First-principles data

Within LDA, cinnabar (HgS) is found to have an energy relative to the zinc blende structure of 9.72 meV/atom.

CdMgSeTe (I212121) was studied in PBEsol, where its bulk modulus equals 43 GPa.

YGeBi (#63) was studied in PBEsol+U+D3(BJ), where its density of states within about 0.2 eV of the Fermi level equals 0.364 states/eV per atom.

Within TPSS, SrAu2Al2 (I4/mmm) is found to have a density of states within about 0.2 eV of the Fermi level of 0.496 states/eV per atom.

Within HSE06, MgNb₂Ru₃ (#123) is found to have an energy of formation of -0.50 eV per atom.

Mo₃Te₅Se (#146) was studied in rVV10 (remark: without LO-TO splitting), where its top optical phonon equals 284 cm⁻¹.

ordered HfS₁.₅Te₀.₅ (#156) was studied in LDA, where its volume equals 22.8 Å³ per atom.

ordered Mg₀.₂₅Zn₀.₇₅O (#215) was studied in PBEsol, where its density equals 4.986 g/cm³, its mean distance to the nearest neighbour equals 1.970 Å, its lattice constant a equals 4.559 Å, its mean distance from Zn to its 4 nearest neighbours equals 1.977 Å and its mean distance from Mg to its 4 nearest neighbours equals 1.965 Å.

Ru₃Ga (#139) was studied in PBEsol, where its density of states within about 0.2 eV of the Fermi level equals 1.170 states/eV per atom, its mean Fermi velocity equals 3.509 10⁵ m/s, its shear modulus (Hill average) equals 96.12 GPa, its Young's modulus (Hill average) equals 258.3 GPa, its elastic constant C11 equals 369.9 GPa and its elastic constant C12 equals 239.4 GPa.

chalcopyrite CuBSe₂ (biaxial ε_∥ = -3%, (100) plane) was studied in HSE06, where its volume equals 16.4 Å³ per atom.

Within PBEsol, ordered Hf₀.₅Ti₀.₅N (#164) is found to have a calculated band gap of 0.00 eV.

ZnPbSSe (#187) was studied in r2SCAN+rVV10, where its lowest optical phonon at the zone centre (negative if imaginary) equals -48.51 cm⁻¹.